compound & space group & method & result \\
\hline
Fe$_{5}$Ni$_{6}$Ir & Immm, #71 & r2SCAN & average Fe Bader charge 0.40 e; average Ni Bader charge -0.20 e; average Ir Bader charge -0.78 e \\
C8H6N2O3 & P21/c & r2SCAN+rVV10 & average C Bader charge 0.37 e; average H Bader charge 0.34 e; average O Bader charge -1.05 e; average N Bader charge -0.94 e \\